With HSE, we obtain for the (110) surface of Cs3AlGe2O7 (space group C2/c) (ending in half a plane of Cs4O2 over Ge, from the bulk band edges) a VBM depth below vacuum of 5.27 eV.